DFT (r2SCAN) predicts that Ru2WGa (space group No. 225) has a ⟨V_Bader⟩(Ru) of 15.9 Å3, a ⟨V_Bader⟩(W) of 13.9 Å3 and a ⟨V_Bader⟩(Ga) of 11.2 Å3.
DFT (r2SCAN) gives NaLi2Nb3N6 (space group No. 12) a conduction-band density-of-states effective mass of 1.5 m_0, an effective density of states in the conduction band at 300 K of 4.6e+19 cm⁻³, a spacing of the two lowest CBs of 0.43 eV, an effective hole mass of 0.48 m_0, an effective hole mass for density of states calculations of 1.5 m_0 and an effective DOS Nv (T = 300 K) of 4.6e+19 cm⁻³.
DFT (r2SCAN) gives Ba3In(BO3)3 (space group No. 148) a K/G of 2.12, a longitudinal speed of sound of 5.19 km/s, a S-wave velocity VS of 2.79 km/s, an average sound velocity of 3.12 km/s, a Debye characteristic temperature of 386 K and an amorphous limit of the lattice thermal conductivity of 1.0 W/(m·K).
r2SCAN+rVV10 predicts that RbBa2NpS5 (space group No. 71) has a spacing between the uppermost valence band and the next one of like spin of 0.28 eV.
DFT (r2SCAN) predicts that Y2Pd2Si (space group No. 15) has a Re εr at 633 nm wavelength of -2.4 and an absorptive part ε2 of the complex permittivity for 633 nm light of 18.
r2SCAN+U gives Ba3Hf2VO9 (space group No. 12) an unsigned quadrupole coupling constant (QCC) of V of 5.29 MHz and a position of the highest-frequency peak in the vanadium NQR spectrum of 1.13 MHz.
hybrid DFT (HSE06) predicts that Tl5I2Cl3 (space group No. 12) has a computed direct gap Eg^dir of 2.71 eV, a computed energy gap including spin-orbit interaction of 2.44 eV and a computed minimum direct band gap with spin-orbit coupling of 2.45 eV.
DFT (r2SCAN) gives ZrFeAs (space group No. 139) a μ0M of 0.59 T and a spin polarization of the density of states at the Fermi level of -6 %.
DFT (r2SCAN) predicts that Gd4ZrO4Se4 (space group No. 12) has a computed E_gap of 1.34 eV.
DFT (r2SCAN) predicts that Sr2Pt3CuGe4 (space group P-4m2) has an enthalpy of formation of -0.74 eV/atom.
r2SCAN+rVV10 predicts that C4H10CaN8O6 (space group No. 2) has an energy offset between the first and second valence bands of 0.20 eV.
DFT (r2SCAN) predicts that ZrRuGa5 (space group No. 123) has an elastic modulus c11 of 207 GPa, an elastic modulus c12 of 48.7 GPa, an elastic modulus c13 of 92.9 GPa, an elastic modulus c33 of 202 GPa, an elastic modulus c44 of 60.1 GPa and an elastic modulus c66 of 36.6 GPa.
DFT (r2SCAN) predicts that LiNd4AuO8 (space group No. 65) (remark: 4f levels left out) has a computed direct gap Eg^dir of 2.18 eV, a computed energy gap including spin-orbit interaction of 2.18 eV and a computed minimum direct band gap with spin-orbit coupling of 2.18 eV.
r2SCAN+rVV10 shifted to the HSE06 gap predicts that Sr3ThS7 (space group No. 44) has a refractive index along the a axis at 589 nm of 2.38, a refractive index nb at 589 nm of 2.39 and an index of refraction along c at a wavelength of 589 nm of 2.29.
DFT (r2SCAN) gives LiLa2AgO2S2 (space group No. 115) an unsigned quadrupole coupling constant (QCC) of S of 5.67 MHz and a position of the highest-frequency peak in the sulfur NQR spectrum of 3.08 MHz.
r2SCAN+rVV10 gives VTe3 (space group No. 11) a resistivity–mean free path product along the worst axis of 133 ×10⁻¹⁶ Ω m².
hybrid DFT (HSE06) predicts that NaBaP (space group P-62m) has a computed direct gap Eg^dir of 1.55 eV and a computed energy gap including spin-orbit interaction of 1.55 eV.
r2SCAN+rVV10 gives SrBrCl (space group No. 11) a number of electrons in occupied 4p states per Br atom of 5.8, a bromine 4p band centre (filled states only, valence band top at zero) of -0.95 eV, a number of electrons in occupied 3p states per Cl atom of 5.8 and a chlorine 3p band centre (filled states only, valence band top at zero) of -1.15 eV.
r2SCAN+U+rVV10 predicts that CsMgFe2I8 (space group No. 1) has an energy above the convex hull of 68 meV per atom, a ρ_calc of 4.57 g/cm3 and a formation energy per atom including spin-orbit coupling of -0.754 eV/atom.
r2SCAN+rVV10 gives RbKHg2As2 (space group No. 164) a minimum mercury–arsenic bond distance d_min of 2.63 Å, a minimum potassium–mercury bond distance d_min of 3.56 Å and a minimum rubidium–arsenic bond distance d_min of 3.69 Å.
r2SCAN+U gives Ga2V4O9 (space group C2/c) a ρ_calc of 5.38 g/cm3.
DFT (r2SCAN) predicts that TiPt4In (space group Cmcm) has an enthalpy of formation of -0.77 eV/atom.
DFT (r2SCAN) gives CaPd15Bi4 (space group No. 123) an enthalpy of formation of -0.29 eV/atom.
DFT (r2SCAN) predicts that CaCu6Ga6 (space group No. 71) has a N(EF) of 0.29 per eV per atom.
DFT (r2SCAN) gives Li2MnGeSe4 (space group Pc) an enthalpy of formation of -0.93 eV/atom.
DFT (r2SCAN) gives SrRh4In2Ge4 (space group I-42m) a volume of 19.0 Å3/atom.
r2SCAN+rVV10 shifted to the HSE06 gap gives Tl2NdSmS4 (space group P2/m) a RI (long-wavelength limit) of 2.58, an electronic dielectric constant of 6.67, an index of refraction at 589 nm of 2.77, a birefringence Δn at long wavelengths of 0.037, an optical birefringence at 589 nm of 0.048 and an E_onset (direct absorption, α = 1/μm) of 3.02 eV.
DFT (r2SCAN) gives Sr3Au2Zn4 (space group C2/m) a N(EF) of 0.60 per eV per atom.
r2SCAN+U predicts that Sr4Mn3O10 (space group Cmce) has a bulk modulus B of 116 GPa.
r2SCAN+rVV10 predicts that Ti2Te3 (space group No. 163) has a total spin magnetic moment with spin-orbit coupling of 0.87 μB per formula unit.
DFT (r2SCAN) gives ScRu5Ga4 (space group No. 123) a ⟨V_Bader⟩(Sc) of 9.6 Å3, a ⟨V_Bader⟩(Ru) of 17.3 Å3 and a ⟨V_Bader⟩(Ga) of 11.2 Å3.
DFT (r2SCAN) gives La5Ir2Pt (space group No. 63) a N(EF) of 0.64 per eV per atom.